Computed values

r²SCAN+rVV10 predicts that the band of the rock of CH3 bonded to Si (the highest in wavenumber of 3 such; 3 modes per cell) at the reacting site after the step SiMe3(NMe2) → SiMe3* + NMe2* on Ru(0001) + 1/4 ML O (hcp hollows, 2×2) (1.0 nm² supercell) (remark: such values missed their lab check in r2SCAN+rVV10; the product may have lower forms) has an ω_harm (intensity-weighted mean) of 855 cm⁻¹ and a harmonic wavenumber ν̃ of the deuterated analogue (D instead of H) of 713 cm⁻¹.
ωB97X-V predicts that the transition state of the gas-phase ligand exchange WBr5 + Al(CH3)3 → W(CH3)Br4 + Al(CH3)2Br (doublet path) has a magnitude of the imaginary wavenumber of 56 cm⁻¹, an overall charge on the first reactant's atoms by Hirshfeld (stockholder) partitioning of 0.25 e and a net unpaired spin population on the atoms from the first reactant of 0.99.
HSE06 hybrid DFT predicts that the B–Ti complex (B_Mg–Ti_Mg) in rock-salt magnesium oxide (lowest-energy configuration for each charge state) (remark: the supercell may bias an open shell's anisotropy; not checked against measurements) has a (+2/+1) charge transition level above the VBM at -1.5% hydrostatic volume change of 4.912 eV, a (+2/+1) charge transition level above the VBM at +1.5% hydrostatic volume change of 4.872 eV, a thermodynamic transition level +2/+1 above the valence band edge for -2% biaxial strain on (001), in the most stable defect orientation of 4.907 eV, a thermodynamic transition level +2/+1 above the valence band edge for +2% biaxial strain on (001), in the most stable defect orientation of 4.868 eV, a CTL (+2/+1) from the valence band edge at -1% strain, [110] uniaxial loading, most favourable orientation of 4.863 eV and a CTL (+2/+1) from the valence band edge at +1% strain, [110] uniaxial loading, most favourable orientation of 4.843 eV.
r²SCAN+rVV10 gives the band of the O-H stretch of weakly hydrogen-bonded OH bonded to Si (one mode per cell) at the reacting site after the step O-SiMe3* + SiH2Cl2 → O-SiH2Cl* + SiMe3Cl (earlier: SiMe3(NMe2) binds at O-H and loses NMe2 as HNMe2) on α-cristobalite SiO₂(101) surface with 4.9 single silanol groups per nm² (1.6 nm² supercell) (remark: such values missed their lab check in r2SCAN+rVV10; the product may have lower forms) a harmonic vibrational frequency of 3743 cm⁻¹ and a harmonic wavenumber ν̃ of the deuterated analogue (D instead of H) of 2725 cm⁻¹.